First-principles data

Formula	Symmetry	Case	Functional	Remark	Result	experiment
ordered Cd0.5Zn0.5O	P4/mmm	-	vdW-DF-C09	-	volume 11.9 Å³ per atom	-
MgHgZnSe3	P3m1	-	PBE	doubtful	density of states within about 0.2 eV of the Fermi level 0.248 states/eV per atom	-
MgSn2ZnO4	P4/nmm	at 3 GPa	PBE+D3(BJ)	-	change in volume -6.283 %	-
ordered Hf0.5Zr0.5Se2	P-3m1	-	PBE+D3(BJ)	-	formation energy -1.34 eV per atom	-
ordered In0.5Ga0.5Te	P4/ncc	-	vdW-DF-cx	doubtful: it includes the strain energy of another functional's geometry	energy relative to the P3m1 structure -22.02 meV/atom	-
RuFeO3	R3m	-	PBE	doubtful	computed band gap 0.00 eV	-
zincblende ZnO	-	+5.4% [001]/[110] shear strain	r²SCAN	-	mean electron effective mass 0.17 electron masses	unstrained ZnO (hexagonal (C6v), P63mc): electron mass 0.28 m_e (single crystal)
Mg2CdZnO4	P3m1	-2% biaxial strain in the (11-20) plane	PBEsol	-	lattice constant a 3.294 Å; lattice constant c 10.54 Å; density 4.767 g/cm³; mean distance to the nearest neighbour 1.980 Å; shortest distance from O to its first shell of neighbours 1.947 Å; longest distance from O to its first shell of neighbours 2.195 Å	-
ordered HgSe0.4Te0.6	R3m	+3% biaxial (001) strain at constant perpendicular cell length	SevenNet-l3i5 (machine-learned potential)	-	energy relative to the unstrained cell 15.83 meV/atom; mean in-plane stress, positive in tension 2.289 GPa	-
TiC	Fm-3m	in the unit cell of VC	PBE	-	bulk modulus 398 GPa	unstrained TiC (NaCl structure, Fm-3m): bulk modulus 242 GPa (from elastic constants)
PdAuBi8	C222	on the lattice of PdAuSn8	vdW-DF-C09	-	computed band gap 0.00 eV	-
Zn3GeO4	Cm	under an applied pressure of 8 GPa	HSE06	-	computed band gap 1.15 eV	-
ordered SrZr0.5Hf0.5O3	Fm-3m	-	PBEsol	-	volume 13.9 Å³ per atom	-
MoNi2	I4/mmm	-	PET-OMat-S (machine-learned potential)	-	lowest optical phonon at the zone centre (negative if imaginary) 176.5 cm⁻¹	-
In3NPAs	P3m1	-	PBEsol	-	density of states within about 0.2 eV of the Fermi level 0.121 states/eV per atom	-
NiAg2Zn	P4/mmm	-	PBEsol	without LO-TO splitting	highest zone-center phonon frequency 215 cm⁻¹	-
HfSnO4	P-3m1	+2% biaxial (0001) strain at constant perpendicular cell length	PBE+D3(BJ)	-	energy relative to the unstrained cell 12.90 meV/atom; mean in-plane stress, positive in tension 7.546 GPa	-
rocksalt CsBr	-	under an applied pressure of 1 GPa	GW (G0W0 from PBE)	-	computed band gap 7.01 eV	CsBr (Pm-3m) at ambient pressure: band gap 7.3 eV
FeCoSi4	R-3m	biaxial ε∥ = -1.2%, (0001) plane	PBE	-	density of states within about 0.2 eV of the Fermi level 0.602 states/eV per atom; mean in-plane stress, positive in tension -2.930 GPa	-
ordered In0.5Ga0.5AlS3	R3	-	PBEsol	-	computed band gap 1.63 eV	-
CsCl-type CaPd	Pm-3m	-	PBEsol	-	volume 20.9 Å³ per atom	-
Zn2SeS	P63mc	P3m1 order with 50% unlike pairs	Stillinger-Weber (force field)	-	volume 21.4 Å³ per atom	-
KSrH3	Pm-3m	-	PBEsol	-	volume 19.0 Å³ per atom	-
ilmenite ZnSnO3	-	-	revPBE	doubtful: it includes the strain energy of another functional's geometry	formation energy -1.33 eV per atom	-
ordered Zr0.5Ti0.5N	R-3m	-	LDA	doubtful: it includes the strain energy of another functional's geometry	energy relative to the C2/m structure -2.87 meV/atom	-
ordered HgBr0.5I0.5	I4mm	-	PBE0@PBE	doubtful: the k-points may have missed a band edge, or a crossing of bands	computed smallest direct gap 3.553 eV	-
SiGe	R-3m	-	PBE	-	volume 22.1 Å³ per atom	-
CsLuMn2O6	P-6m2	under an applied pressure of 1.5 GPa	SCAN	-	largest spin moment on one atom 2.691 μB	-
BiAlO3	R3m	biaxial ε∥ = -1.5%, (0001) plane	r²SCAN	-	hole mass (harmonic mean over directions) 1.392 m_e; energy relative to the unstrained cell 6.849 meV/atom; mean in-plane stress, positive in tension -6.310 GPa	-
YGaO3	C2/m	-	mBJ	-	computed smallest direct gap 4.971 eV	-
ordered Cd0.5Zn0.5Te	R3m	-	PBE	-	lattice constant a 4.519 Å; lattice constant c 22.27 Å; density 5.478 g/cm³; mean distance to the nearest neighbour 2.726 Å	-
ordered CuBr0.75Cl0.25	Pm-3m	-	PBE	-	bulk modulus 53 GPa	-